First-principles data

crystal	symmetry	system	method	remark	result
CsMgTlF4	I4mm	neutral F vacancy (2-fold site), 35-atom cell	DD-RSH-CAM	-	theoretical largest energy gap near the Fermi level 4.556 eV; theoretical highest occupied to lowest unoccupied eigenvalue gap 1.755 eV; net spin magnetic moment per cell 1 μ_B; largest local spin magnetic moment μ$_{spin}$ 0.050 μ_B
Sc2Pd3Sn2	R3m	neutral Pd vacancy (14-fold site), 28-atom cell	HSE06	-	electronic density of states near the Fermi level (within about 0.4 eV) 0.461 states/eV per atom
Ge$_5$Sb$_3$	Pm-3m	-	LDA	doubtful: the cell and its end members may not have kept one structure	enthalpy of mixing ΔH$_{mix}$ with respect to pure R-3m antimony and R-3m germanium 34.71 meV per atom
Te$_5$S	P1	-	r2SCAN+D3(BJ)	-	bulk modulus 19 GPa
Cr$_3$Co intermetallic	Immm	-	PBEsol	-	electronic density of states near the Fermi level (within about 0.4 eV) 1.179 states/eV per atom; spin polarization near E$_F$ -2.22 %; largest local spin magnetic moment μ$_{spin}$ 0.977 μ_B
neodymium titanium germanide NdTiGe	P4/nmm	(001) surface, film thickness 7.8 Å	PBEsol	-	E$_{vac}$ − E$_F$ 2.45 eV
MgCoPd6	P4/mmm	Pt substituting for Pd (next to 4 Mg and 8 Pd), 1 in 24	PBEsol	-	electronic density of states near the Fermi level (within about 0.4 eV) 1.108 states/eV per atom; spin polarization near E$_F$ -33.62 %; net spin magnetic moment per cell 12.86 μ_B; largest local spin magnetic moment μ$_{spin}$ 2.076 μ_B
SrMgAlSn$_2$ intermetallic	I-4m2	Bi dopant on a Sn site (Bi$_\text{Sn}$), sublattice concentration 1/10	rev-vdW-DF2	doubtful: it includes the strain energy of another functional's geometry	substitution energy -0.03 eV
chromium palladium oxide CrPd$_2$O$_6$	-	two-dimensional crystal	HSE06	-	theoretical highest occupied to lowest unoccupied eigenvalue gap 1.628 eV; largest local spin magnetic moment μ$_{spin}$ 1.853 μ_B
NiCu$_5$ intermetallic	Amm2	(010) surface, film thickness 3.8 Å	r2SCAN	-	magnetization M 0.08 Bohr magnetons per atom
Ta5B2Si	Fmmm	-	HSE03	-	electronic density of states near the Fermi level (within about 0.4 eV) 0.268 states/eV per atom
plumbous chloride	-	film with its surfaces parallel to the (001) planes, thickness ~9 Å, Br replacing the outermost Cl atoms	HSE06@PBE	-	theoretical band gap 4.07 eV